DFT results

crystal & space group & system & method & remark & result \\
\hline
Ag2SiTeS2 & Cmc21 & - & HSE06+D3 & - & E_form -0.31 eV per atom \\
ScFe6Ga6 & Immm & - & GGA-PBEsol & - & average phonon-limited current spin polarization 50 %; maximum current spin polarization in any direction (electron–phonon scattering only) 72 %; unsigned mean current spin polarisation with phonon scattering alone 50 %; phonon-limited electrical resistivity at 300 K in the lowest-resistivity direction 11.68 μΩ·cm \\
MgP2 & I4122 & - & HSE & - & theoretical smallest valence-to-conduction band separation at the same k-point 1.98 eV \\
CaZnSi & P63/mmc & (0001) surface & r²SCAN & - & specific surface energy 1.04 J m-2 \\
SrBe2N2 & I4/mcm & - & r²SCAN & - & E_form -1.22 eV per atom \\
ZnSiBi2 & P-4m2 & - & r²SCAN+rVV10 & - & E_form 0.25 eV per atom \\
orthorhombic Zr3Ni4Ge4 & #71 & - & r²SCAN & - & minimum over directions of the phonon-limited resistivity ρ at 300 K (r2SCAN, with SOC correction if any) 28.07 μΩ·cm \\
orthorhombic InAlSeS2 & #36 & - & r²SCAN+rVV10 & - & bulk modulus K 38 GPa \\
ThMn2Co3 & P6/mmm & - & r²SCAN & - & shear elastic modulus 27 GPa; elastic modulus (E) 77 GPa \\
orthorhombic Ti3GaO & #63 & - & r²SCAN & - & mass per unit volume 5.67 g/cm³; formation energy with respect to competing phases -21 meV/atom; cohesive energy of the solid 5.40 eV per atom; N(E_F) 0.65 per eV per atom \\
orthorhombic AuAsS & #29 & - & r²SCAN+D4 & - & net magnetic moment μ 0.00 μ_B/atom \\
RaSrTi2O6 & I4mm & - & r²SCAN & - & E_form -3.34 eV per atom \\
tetragonal CuCd2GaTe4 & #121 & - & HSE06+D3 & - & net magnetic moment μ 0.00 μ_B/atom \\
orthorhombic CsBi3Se5 & #62 & - & r²SCAN+rVV10, harmonic & - & ω_min at cell-doubling q-points (r2SCAN, negative if imaginary) 9 1/cm; highest zone-centre mode frequency from r²SCAN, neglecting LO–TO splitting 184 1/cm; min. optical phonon freq. at Γ (DFT-r2SCAN, neg. if imag.) 13 1/cm; average phonon frequency ⟨ω⟩ calculated with r2SCAN 96 1/cm; vibrational zero-point energy at the r²SCAN level 17.9 meV/atom; upper-to-lower edge frequency ratio of the lowest phonon band gap from dispersion-corrected r2SCAN (1 if no gap) 1 \\
tetragonal Ta5Ge3 & #140 & - & r²SCAN & - & bulk modulus K 215 GPa \\
orthorhombic PbHgSe & #67 & - & DFT-LDA & - & E_form -0.29 eV per atom \\
β-Sn & I41/amd & - & the Boltzmann equation for a metal (r²SCAN, scaled by Ziman's formula, with PBEsol's spin-orbit correction) & - & Ziman resistivity ρ_e-ph at T = 77 K (r²SCAN plus SOC correction, if any) 2.41 μΩ·cm \\
ν-DyBO3 & P-1 & - & HSE & 4f levels left out & theoretical smallest valence-to-conduction band separation at the same k-point 7.27 eV; theoretical E_g^SOC 7.25 eV \\
Tl5NdS4 & C2/m & (001) surface & r²SCAN & 4f levels left out & E_vac − E_VBM 4.57 eV \\
rhombohedral Bi2Sn3Te2S4 & #166 & - & HSE & - & theoretical smallest valence-to-conduction band separation at the same k-point 0.26 eV; theoretical E_g^SOC 0.08 eV \\
Ti3S & Cmcm & - & G0W0@r²SCAN & - & τ_e at 2 eV (G₀W₀) 4.7 fs; single-shot GW inelastic MFP of excited electrons at 2 eV 1.1 nm; single-shot GW inelastic MFP of excited electrons at 5 eV 0.3 nm; quasihole lifetime at 2 eV from one-shot GW 3.4 fs; hot-hole inelastic mean free path λ_h at 2 eV from one-shot GW 0.5 nm \\
monoclinic TlCuPSe3 & #14 & - & AMSET without the carriers' screening of phonons (r²SCAN's bands fitted to HSE06's, with spin-orbit coupling) & - & relative contribution of polar optical phonons to hole scattering in the pure crystal at 600 K 98 %; thermoelectric power factor (PF) anisotropy ratio, best/worst axis, with hole doping optimized for the best axis (AMSET, T = 600 K) 1.3; maximum p-type power factor along the best axis at 600 K from AMSET 2.3 μW/(cm K²); electrical conductivity σ computed with AMSET for 10¹⁹ cm⁻³ hole doping at 600 K 2 S/cm; AMSET-calculated mobility at 600 K for a hole concentration of 10¹⁹ cm⁻³ 1 cm²/Vs \\
pyrite-type NiAs2 & Pa-3 & (211) surface, no spin & r²SCAN & - & specific surface energy 1.12 J m-2 \\
trigonal ScTa2O6 & #150 & - & r²SCAN & - & square root of the Fermi-surface average of v_F² 1.37 10⁵ m/s; a-axis plasma frequency 0.95 eV; unscreened plasma frequency along b 0.95 eV; Drude plasma frequency for E ∥ c 1.51 eV \\